Computed values

* surface decomposition of SiF3N(CH3)2* to SiF2N(CH3)2* + F* on the Si termination of NiSi2(111): harmonic transition-state theory on RPBE//rev-vdW-DF2 (remark: DFT didn't follow the whole path) common logarithm of the rate constant of the back reaction in s⁻¹ per site, at 300 °C and unit coverages 2.3, log10 of the fraction of gas-phase collisions with the surface that lead to reaction at 300 °C -17.7
* β-Si3N4(0001) surface with 6.0 NH2 and 6.0 NH groups per nm², C atom (in C4H12NSi; bonded to 2 H, N and C; one of 2 alike) of the adsorbed product of the step N-H* + SiH2(NEt2)2 → N-SiH2(NEt2)* + HNEt2, adsorbed at an areal density of 0.67/nm²: r2SCAN ΔSCF on r2SCAN+rVV10 geometries (remark: not checked against measurements; the product may have lower forms) core-level C 1s binding-energy shift (relative to C bonded to 2 H, N and C in gaseous SiH2(NEt2)2) -1.22 eV, initial-state part of the C 1s shift (relative to C bonded to 2 H, N and C in gaseous SiH2(NEt2)2) -0.34 eV, final-state (screening) part of the C 1s shift (relative to C bonded to 2 H, N and C in gaseous SiH2(NEt2)2) -0.88 eV
* gaseous Co(CO)(NO)(OH2), name: aqua(carbonyl)(nitrosyl)cobalt: CCSD(T)//ωB97X-D3(BJ) (remark: not checked against measurements) IE_v 6.99 eV, IE_ad 6.82 eV, EA (vertical) 0.37 eV, adiabatic electron affinity (optimised anion fragmented but still loosely held together) 0.94 eV
* ruthenium metal (Ru) (space group No. 194), step running along the [-12-10] direction on the (10-10) facet, (20-21) vicinal slab, no reconstruction, step height 1 layer, terrace width 8.5 Å, short first interlayer spacing on the terrace, lowest-energy step-edge termination (PBEsol), minimum coordination number 8 at Ru: r2SCAN+rVV10 on rescaled PBEsol geometries (remark: this method missed its lab check) formation energy per step-edge period 296 meV, E_step per unit length 109.8 meV/Å
* gaseous SiOClBr, name: bromochlorooxosilicon: B2GP-PLYP-D3(BJ)//ωB97X-D3(BJ) IE_v 11.13 eV, IE_ad 10.56 eV
* gas-phase dissociative ionization e⁻ + EtOH → CH3CHOH⁺ + H + 2 e⁻, parent molecule: ethanol: r2SCAN-D4//ωB97X-D3(BJ) thermodynamic threshold (T = 0 K) 10.56 eV
* Zr-substituted perovskite CaTiO3 (6 Zr on Ti sites per 8 formula units), stress-free P21 structure, one SQS configuration, axes of the pseudocubic cell with a ≤ b ≤ c: DFT-LDA (remark: the same calculation in PBEsol on the r2SCAN+rVV10 structure missed its lab check) high-frequency dielectric constant along a 5.01, relative permittivity at optical frequencies for E ∥ b 4.98, electronic (ion-clamped) permittivity along c 4.83
* bixbyite In2O3 (space group Ia-3), Fe migration by the interstitial mechanism, path: the lowest for long-range travel, charge +3: r²SCAN (remark: a rival form or path lies close; the supercell may bias an open shell's anisotropy; it may have changed its form; not checked against measurements) lowest migration barrier over all orientations under -2% biaxial strain in the (001) plane 1.062 eV, lowest migration barrier over all orientations under +2% biaxial strain in the (001) plane 0.745 eV